First-principles data

- antipolar orthorhombic (Pbca) HfO2, clamped to the polar phase's (111) plane at 0% biaxial strain, in its own lowest orientation: r2SCAN meta-GGA (remark: not checked against measurements) energy relative to the polar Pca21 film -15.3 meV per formula unit